compound & space group & case & method & remark & result \\
\hline
Ba2VNbO6 & P4/mmm & +1.5% uniaxial strain along [001], other dimensions held & DFT-PBEsol & doubtful: the differences between the cells may be largely numerical noise or rounding & density of states within about 0.2 eV of the Fermi energy 0.285 states/eV per atom \\
ordered Ga0.5Al1.5BP3 & Cm & - & DFT-PBE & - & lattice parameter a 13.71 angstrom; b 3.612 angstrom; c lattice constant 8.767 angstrom; ρ 2.836 g/cm³; mean nearest-neighbour (NN) spacing 2.151 angstrom; lattice angle β of the conventional cell 105.0 ° \\
ordered Hf0.25Ti0.25Zr0.5O2 & P-1 & +3% equibiaxial strain in (001) & DFT (r2SCAN) & - & maximum first-shell O–neighbour separation r_max 2.153 angstrom; out-of-plane strain ε_⊥ for the (001) orientation -2.277 % \\
Hf1 Mo1 S4 & - & nanosheet, strained +0.75% along both in-plane axes & LDA (VWN) & - & density of states within about 0.2 eV of the Fermi energy 0.525 states/eV per atom \\
Cr1 Na1 O5 V1 & Pmn2_1 & - & PBE+U & - & lattice parameter a 3.669 angstrom; b 5.173 angstrom; c lattice constant 11.22 angstrom \\
La2 Ni1 Si6 & Amm2 & - & PET-OMat-S (machine-learned potential) & - & E_f -0.5 eV/atom \\
ordered W0.5Mo0.5O2 & Cm & - & PET-OMat-S+D3(BJ) (machine-learned potential) & - & mean atomic volume 12 A^3/atom \\
As2 Cd2 Sr1 & P-3m1 & +1% uniaxial deformation along [1-100] & PET-MAD-S 1.6 (machine-learned potential) & - & mean atomic volume 26 A^3/atom \\